Computed values

We ran rev-vdW-DF2//r²SCAN+rVV10 on the reaction [C6H17N2Si]* + Mo(C6H6)2 → [C6H17N2Si]Mo(C6H6)* + C6H6 at a full inhibitor layer of bis(dimethylamino)dimethylsilane (bound by SiMe2(NMe2)2 → SiC6H17N2* + ½ H2; 2.0 per nm²) on clean Mo(110) (supercell area of 1.54 nm²) (remark: not checked against measurements; a structure isn't fully relaxed) and found that its ΔE_rxn (separated reactants → separated products) is 2.32 eV.
When CH3N(C)CH2(a) → CH3N(C)CH(a) + H(a) on the Ru(0001) facet is calculated with RPBE//rev-vdW-DF2 (remark: not checked against measurements), the surface reaction energy ΔE, each adsorbate in its own cell is 0.07 eV.
When the reaction Al(Me-amd)(CH3)2* → Al(Me-amd)(CH3)* + CH3* on Rh(111) (Me-amd: N,N'-dimethylacetamidinate) is calculated with rev-vdW-DF2 (remark: this method puts whole depositions too far uphill), the surface reaction energy ΔE, each adsorbate in its own cell is -0.47 eV.
We ran r²SCAN+rVV10 on the reaction RuO4 → RuO3* + O* at a full inhibitor layer of butylphosphonic acid (bound by BuPO3H2 → PC4H10O3* + ½ H2; 5.4 per nm²), less one molecule per cell, on clean Cu(111) (supercell area of 1.48 nm²) (remark: not checked against measurements; the inhibitors move aside, over an unknown barrier; the reference layer relaxed to a lower form) and found that its reaction energy to the adsorbed products, relative to the separated reactants is -1.80 eV.
When the reaction C4H10O3P* + H2O → BuPO3H2 + OH* at a full inhibitor layer of butylphosphonic acid (bound by BuPO3H2 + OH* → PC4H10O3* + H2O; 3.4 per nm²) on amorphous SiO2 with 4.1×10¹⁴ OH/cm² (supercell area of 1.45 nm²) is calculated with r²SCAN+rVV10 (remark: this method missed its lab check on layers' densities and losses; one patch of a glass that a learned potential made; the slab has a lower form), the reaction energy to the adsorbed products, relative to the separated reactants is -0.51 eV, the ΔE_rxn (separated reactants → separated products) is 0.62 eV and the desorption energy of the gaseous by-product is 1.13 eV.
When the transformation of surface-bound Ti(NH3)I3 into surface-bound Ti(NH2)(HI)I2 on the nitrogen/titanium-terminated (100) face of TiN is calculated with rev-vdW-DF2 (remark: this method puts whole depositions too far uphill; a bond is so stretched that an adsorbate may be little more than its pieces), the surface reaction energy ΔE, each adsorbate in its own cell is 1.28 eV.
When the reaction H* + H* → H2(g) (recombinative desorption) at neighbouring atoms of two dimers in one row (Si-H and Si-H) on otherwise clean Si(001)-2x1 strained in plane by −1.5% (surface supercell of 2.29 nm²) is calculated with r²SCAN+rVV10 (remark: not checked against measurements; a state with two lone dangling bonds may have a lower, spin-polarized form), the ΔE_rxn (separated products) is 1.89 eV, the reaction energy to the adsorbed products, before desorption is 1.82 eV and the desorption energy of the gaseous product is 0.07 eV.